crystal; symmetry; functional; energy at which direct absorption first reaches 1 per micrometre [eV]; calculated energy difference ΔE (absorption onset minus band gap) [eV]; energy at which direct absorption first reaches 10 per micrometre [eV]; α_direct at λ = 589 nm [per μm]; ideal solar conversion efficiency of a 0.5 micron thick PV cell without phonon-assisted absorption [%]
KAg3Mn(CN)6; #149; r²SCAN shifted to the HSE06 gap; 3.26; 0.02; 4.19; 0.00; 2.1
Cs2VCl4F2; C2/m; r²SCAN+U+rVV10 shifted to the HSE06 gap; 4.00; 0.94; 4.13; 0.00; 0.5